Formula  Symmetry  System  Functional  Remark  Result
h-MgO  P63/mmc  at 4 GPa  DFT-r2SCAN  -  lowest optical phonon at the zone centre (negative if imaginary) 301.0 cm⁻¹
Li$_{2}$AgHF$_{2}$  P-3m1  -1.5% equibiaxial strain in (0001)  WC  -  volume 9.9 Å³ per atom
MgCdZnO$_{3}$  Cm  -  rSCAN  -  theoretical band gap 1.20 eV
W$_{2}$O$_{3}$S$_{3}$  Cmm2  at p = 4 GPa  RPBE  doubtful  density of states within about 0.2 eV of the Fermi level 0.119 states/eV per atom
Fe$_{3}$Sn  Fm-3m  -  MACE-MPA-0 (machine-learned potential)  -  bulk modulus 161 GPa
SrSnNCl  R3m  -  PET-MAD-S 1.6 (machine-learned potential)  -  energy of formation -1.06 eV per atom
LaSe (lanthanum monoselenide)  Fm-3m  using the LaTe cell parameters  DFT-PBEsol  without LO-TO splitting  top optical phonon 129 cm⁻¹
La$_{4}$Mn$_{3}$FeSi$_{4}$  Pmm2  -  DFT-PBEsol  -  volume 19.7 Å³ per atom